{"formula": "substitutional Ni on one Si site 0.4 Å below the Si-terminated NbSi2(10-12) surface", "case": "Ni relaxes off the site", "xc": "rev-vdW-DF2", "z(Ni) − z(top atoms of clean surface) [Å]": -1.44, "off-site displacement of Ni [Å]": 1.06, "distance from the nickel atom to its nearest silicon neighbor [Å]": 2.20, "distance from the nickel atom to its nearest niobium neighbor [Å]": 2.50, "QTAIM charge of Ni [e]": -0.94, "maximal displacement magnitude among host atoms [Å]": 1.14}
{"formula": "Ni in place of one Rh atom 5.2 Å below the Rh(110) surface", "xc": "rev-vdW-DF2", "z(Ni) − z(top atoms of clean surface) [Å]": -5.24, "off-site displacement of Ni [Å]": 0.02, "distance from the nickel atom to its nearest rhodium neighbor [Å]": 2.62, "QTAIM charge of Ni [e]": 0.18, "maximal displacement magnitude among host atoms [Å]": 0.04}